Calculated properties

HfO₂ (polar orthorhombic Pca2₁) doped with Mg on 3.12% of the cation sublattice and charge-balanced by vacancies on 1.56% of O sites, (001) film, +1% biaxial strain, Hf₃₁MgO₆₃ SQS cell, homogeneous polarization switching via Pbcm with O crossing the cation planes
functional: HSE06 on r2SCAN+rVV10 geometries
remark: not checked against measurements
ΔE_sw (switching barrier): 192.8 meV per formula unit